Computed values

Cd2Hg3STe4 (space group Cm), -1.6% uniaxial strain along [010] / GGA-PBEsol (remark: without LO-TO splitting) / highest zone-center phonon frequency 257 cm-1
In2Al3As3P2 (space group R3m), at 4.5 GPa / r²SCAN (remark: without LO-TO splitting) / highest zone-center phonon frequency 479 cm-1
AlGa3S2Se4 (space group Cm) / PET-MAD-S 1.6 (machine-learned potential) (remark: without LO-TO splitting) / highest zone-center phonon frequency 475 cm-1
NbSe (niobium selenide) (space group P-6m2) / MACE-MPA-0 (machine-learned potential) (remark: without LO-TO splitting) / highest zone-center phonon frequency 194 cm-1
K4SeSO6 (space group P3m1), -2% biaxial strain in the (0001) plane / r²SCAN+D3(BJ) (remark: without LO-TO splitting) / highest zone-center phonon frequency 978 cm-1
Ba2GeO4 (space group I4/mmm), +1% uniaxial strain along [001] / r²SCAN (remark: without LO-TO splitting) / highest zone-center phonon frequency 524 cm-1
ordered In0.25Al0.75Sb (space group I-42m), +1% biaxial strain in the (100) plane / r²SCAN (remark: without LO-TO splitting) / highest zone-center phonon frequency 324 cm-1
SnBi4S7 (tin bismuth sulfide) (space group P-3m1), +2.4% uniaxial strain along [11-20], other dimensions held / rVV10 (remark: without LO-TO splitting) / highest zone-center phonon frequency 240 cm-1
Li-Ti-Pd-In compound LiTiPdIn (space group F-43m) / SevenNet-l3i5 (machine-learned potential) (remark: without LO-TO splitting) / highest zone-center phonon frequency 335 cm-1
ZrRhPdAu (space group Pmmm), +1.6% uniaxial strain along [010] / GGA-PBEsol (remark: without LO-TO splitting) / highest zone-center phonon frequency 198 cm-1
Ta-Cr-Ru compound Ta2CrRu (space group P4/mmm) / BLYP (remark: without LO-TO splitting) / highest zone-center phonon frequency 273 cm-1
SrNiSi (strontium nickel silicide) (space group P4/nmm) / HSE12s (remark: without LO-TO splitting) / highest zone-center phonon frequency 350 cm-1
Cr-Mn compound Cr2Mn (space group Cmcm), +1.6% biaxial strain in the (010) plane / r²SCAN (remark: without LO-TO splitting) / highest zone-center phonon frequency 329 cm-1
CaAu2AgZn2 (space group P-3m1), -3% biaxial strain in the (0001) plane / r²SCAN (remark: without LO-TO splitting) / highest zone-center phonon frequency 206 cm-1
ordered Sn0.5Ge1.5O3 (space group R3), at 1 GPa / rVV10 (remark: without LO-TO splitting) / highest zone-center phonon frequency 606 cm-1
PbBrI (space group R-3m), -1% biaxial strain in the (0001) plane / rVV10 (remark: without LO-TO splitting) / highest zone-center phonon frequency 133 cm-1